Calculations on the reaction Ru(C6H6)(chd) → C12H13Ru* + H* (by C-H scission, on the surface's metal atoms; Ru(C6H6)(chd) = (benzene)(1,3-cyclohexadiene)ruthenium) on bare c-TaN(100) (distorted) (1.54 nm² supercell) with r²SCAN+rVV10 (remark: a structure isn't fully relaxed; the ideal slab's distortion is peculiar to this cell) yield a C–H separation at the saddle point for the bond that breaks of 1.50 Å, a lower bound on the imaginary frequency along the reaction coordinate at the transition state of 698 cm-1 and a ZPE(TS) − ZPE(separated reactants) of -0.25 eV.
Calculations on the reaction Ru(EtCp)2 → C14H17Ru* + H* (by C-H scission; Ru(EtCp)2 = bis(ethylcyclopentadienyl)ruthenium) on clean (100)-oriented TiC surface (1.21 nm² supercell) with r²SCAN+rVV10 (remark: crowded by its periodic images) yield a C–H separation at the saddle point for the bond that breaks of 1.54 Å and a lower bound on the imaginary frequency along the reaction coordinate at the transition state of 1068 cm-1.
With r²SCAN+rVV10, we obtain for the reaction Ru(tmm)(CO)3 → C7H5O3Ru* + H* (by C-H scission, on the surface's metal atoms; Ru(tmm)(CO)3 = tricarbonyl(trimethylenemethane)ruthenium) on Cl-covered Cu(100) (θ = 0.5 ML, fourfold hollow, c(2×2)) (1.01 nm² supercell) a C–H separation at the saddle point for the bond that breaks of 1.82 Å and a lower bound on the imaginary frequency along the reaction coordinate at the transition state of 868 cm-1.